Calculated properties

Ti(N(CH$_3$)$_2$)(NH$_3$) adsorbed on a (100)-oriented TiN substrate with a mixed N/Ti terminating layer
functional: rev-vdW-DF2
shortest Ti-N distance (adsorbate Ti, surface N): 1.90 Å
shortest bond from adsorbate Ti to surface Ti: 2.79 Å
shortest N-Ti distance (adsorbate N, surface Ti): 2.30 Å
longest titanium-nitrogen bond length in the adsorbate: 2.21 Å
longest carbon-nitrogen bond length in the adsorbate: 1.47 Å